| Formula | Space group | Case | Method | Remark | Energy relative to the P4/mmm order [meV/atom] |
|---|---|---|---|---|---|
| ordered PbS0.75Se0.25 | Imma, orthorhombic | - | SCAN | doubtful: it includes the strain energy of another functional's geometry | -0.702 |
| ordered Al0.5In0.5 | Fd-3m, cubic | - | WC | doubtful: it includes the strain energy of another functional's geometry | 10.26 |
| CsPbBr2I | P4/mmm, tetragonal | Pmmm atomic arrangement | DFT (PBEsol) | - | -0.012 |
| CsSnI2Br | Imma | C2/m order | r2SCAN meta-GGA | doubtful: it includes the strain energy of another functional's geometry | 3.547 |
| Mg2CdZnO4 | Cm | - | PBE+D3 | doubtful: it includes the strain energy of another functional's geometry | -35.01 |
| Sn3PbSeS3 | Pm-3m, cubic | - | r²SCAN+rVV10+SOC | doubtful: it includes the strain energy of another functional's geometry | -6.156 |
| ordered Zr0.25Ti0.75N | I4/mmm, tetragonal | - | r2SCAN meta-GGA | doubtful: it includes the strain energy of another functional's geometry | 5.995 |
| ZrNbN2 | R-3m, rhombohedral | - | PET-MAD-S 1.6 (machine-learned potential) | - | -22.40 |
| ordered PbS0.25Se0.75 | I4/mmm, tetragonal | - | revPBE | doubtful: it includes the strain energy of another functional's geometry | 0.065 |
| TeSe | I4/mmm, tetragonal | - | DFT (PBEsol) | doubtful | -19.34 |
| Nb2CN | Imma, orthorhombic | - | DFT-LDA | doubtful: it includes the strain energy of another functional's geometry | -11.96 |
| CrNbN2 | Fd-3m, cubic | - | WC | doubtful: it includes the strain energy of another functional's geometry | 13.50 |